DFT results

r2SCAN+rVV10 gives Ba2Sb2As (space group Immm) a states at Fermi level with spin-orbit coupling of 0.42 per eV per atom.
r²SCAN gives Er1 Ga3 Ru1 (space group Pm3̄m, No. 221) an electrons per atom (filled shells, Ga 4p) of 2.0 and a band centre from the Fermi level (filled shells, Ga 4p) of -3.32 eV.
r²SCAN predicts that Dy4 Ga12 Pd1 (space group Im3̄m, No. 229) has a mean Bader charge (Dy) of 1.43 e, a mean Bader charge (Pd) of -0.85 e and a mean Bader charge (Ga) of -0.41 e.
HSE predicts that AgIBr4 (space group C2/c) has a calculated least direct gap of 2.47 eV, a calculated band gap with spin-orbit coupling of 2.37 eV and a calculated least direct gap with spin-orbit coupling of 2.40 eV.
r²SCAN gives KLuMo2O8 (space group P-3m1) a distance to the next valence band of 0.00 eV.
r²SCAN gives Ag2 Ba2 Ga3 (space group C2/m, No. 12) a unscreened plasma energy of free electrons of 3.42 eV, a least unscreened plasma energy over polarisations of 3.11 eV, a lowest plasmon of 9.93 eV, a plasmonic quality −ε1/ε2 at 633 nm of 0.24, a sunlight absorbed by an opaque piece of 41 % and a daylight through a 10 nm film of 27 %.
r2SCAN shifted to the HSE06 gap with spin–orbit coupling gives Pb4 Se5 Sr1 (space group Immm, No. 71) a refractive index at long wavelengths of 3.93, an electronic permittivity of 15.5, a refractive index at 589 nm of 4.63, a birefringence at long wavelengths of 0.369, a birefringence at 589 nm of 0.515 and an onset of direct absorption at 1 per μm of 0.80 eV.
r²SCAN gives Ba2 In1 Sn3 Zn4 (space group P4̄m2, No. 115) a mean Bader basin volume (Ba) of 27.6 Å³, a mean Bader basin volume (Zn) of 19.8 Å³, a mean Bader basin volume (In) of 27.4 Å³ and a mean Bader basin volume (Sn) of 30.8 Å³.